Calculations on an orthorhombic (Pca2_1) HfO2(111) ferroelectric capacitor with Ru(0001) electrodes at zero bias (6 cation planes thick, hcp Ru strained to fit the film, abrupt single-domain model, polarization counted from cubic fluorite, with 1/2 F added for each outermost cation at its top interface, polarized away from the top interface) with r²SCAN+rVV10 (remark: not checked against measurements) yield a change in electron barrier height at the top interface relative to the stoichiometric interface of 0.47 eV. Calculations on an orthorhombic (Pca2_1) Hf0.5Zr0.5O2(001) ferroelectric capacitor with W(110) electrodes at zero bias (8 cation planes thick, ordered alloy, bcc W strained to fit the film, abrupt single-domain model, polarization counted from cubic fluorite, with Mo in place of all the outermost cations and 1 O added for each outermost cation at its top interface, polarized away from the top interface) with LDA on r²SCAN+rVV10 geometries (remark: not checked against measurements; sensitive to spin) yield a change in electron barrier height at the top interface relative to the stoichiometric interface of 0.61 eV. Calculations on an orthorhombic (Pca2_1) Hf0.5Zr0.5O2(001) ferroelectric capacitor with Mo(110) electrodes at zero bias (8 cation planes thick, ordered alloy, bcc Mo strained to fit the film, abrupt single-domain model, polarization counted from cubic fluorite, with Mg in place of all the outermost cations and 1 O removed for each outermost cation at its top interface, polarized away from the top interface) with PBEsol on r²SCAN+rVV10 geometries (remark: not checked against measurements; the film became distorted at an interface) yield a change in electron barrier height at the top interface relative to the stoichiometric interface of 0.91 eV. Calculations on a shorted metal-ferroelectric-metal structure of Pca2_1 HfO2(001) with Ti-terminated TiN(111) as top and bottom electrodes (8 cation planes thick, rock-salt TiN strained to fit the film, abrupt single-domain model, polarization counted from cubic fluorite, with 1/2 O removed and 1/2 N added for each outermost cation at its top interface, polarized toward the top interface) with PBEsol on r²SCAN+rVV10 geometries (remark: not checked against measurements; a band edge is near the Fermi level in r2SCAN+rVV10, so carriers may spill into the film; electrons in the film probably pin an interface's barrier) yield a change in electron barrier height at the top interface relative to the stoichiometric interface of -0.83 eV. Calculations on a shorted capacitor of polar (Pca21) ZrO2 (111) between Ru(0001) electrodes (6 cation planes thick, hcp Ru strained to fit the film, abrupt single-domain model, polarization counted from cubic fluorite, with 1/2 O removed and 1/2 F added for each outermost cation at its top interface, polarized toward the top interface) with TASK on r²SCAN+rVV10 geometries (remark: not checked against measurements) yield a change in electron barrier height at the top interface relative to the stoichiometric interface of -0.12 eV. Calculations on the Pt(111)/w-AlN(0001)/Pt(111) capacitor in short circuit (8 cation planes thick, fcc Pt strained to fit the film, abrupt single-domain model, with 1 N removed and 1 O added for each outermost cation at its top interface, polarized away from the top interface) with RPBE on r²SCAN+rVV10 geometries (remark: not checked against measurements; an electrode reconstructed; an electrode reconstructed in the reference capacitor) yield a change in electron barrier height at the top interface relative to the stoichiometric interface of -0.63 eV. Calculations on a shorted metal-ferroelectric-metal structure of Pca2_1 Hf0.5Zr0.5O2(001) with Ti-terminated TiN(111) as top and bottom electrodes (8 cation planes thick, ordered alloy, rock-salt TiN strained to fit the film, abrupt single-domain model, polarization counted from cubic fluorite, with 1/2 O removed and 1/2 N added for each outermost cation at its top interface, polarized away from the top interface) with PBEsol on r²SCAN+rVV10 geometries (remark: not checked against measurements; the film became distorted at an interface; the reference film became distorted at an interface) yield a change in electron barrier height at the top interface relative to the stoichiometric interface of 0.18 eV. Calculations on a wurtzite-phase Al0.67Sc0.33N (0001) layer between two grounded Ti-terminated TiN (111) contacts (8 cation planes thick, ordered alloy with zigzag chains of the rarer cation, rock-salt TiN strained to fit the film, abrupt single-domain model, with Hf in place of all the outermost cations at its top interface, polarized away from the top interface) with RPBE on r²SCAN+rVV10 geometries (remark: not checked against measurements; the electrode is strained by up to 5.6%) yield a change in electron barrier height at the top interface relative to the stoichiometric interface of 0.01 eV. Calculations on a shorted capacitor of polar (Pca21) Hf0.5Zr0.5O2 (001) between Ta-ended TaN(111) electrodes (8 cation planes thick, ordered alloy, rock-salt TaN strained to fit the film, abrupt single-domain model, polarization counted from cubic fluorite, with 1/2 H added for each outermost cation at its top interface, polarized toward the top interface) with TASK on r²SCAN+rVV10 geometries (remark: not checked against measurements; an electrode reconstructed; an electrode reconstructed in the reference capacitor) yield a change in electron barrier height at the top interface relative to the stoichiometric interface of -1.14 eV. Calculations on a shorted metal-ferroelectric-metal structure of Pca2_1 Hf0.5Zr0.5O2(001) with O-terminated IrO2(100) as top and bottom electrodes (8 cation planes thick, ordered alloy, rutile IrO2 strained to fit the film, abrupt single-domain model, polarization counted from cubic fluorite, with 1 O removed for each outermost cation at its top interface, polarized away from the top interface) with r²SCAN+rVV10 (remark: not checked against measurements; an electrode reconstructed; the reference film became distorted at an interface) yield a change in electron barrier height at the top interface relative to the stoichiometric interface of -1.22 eV.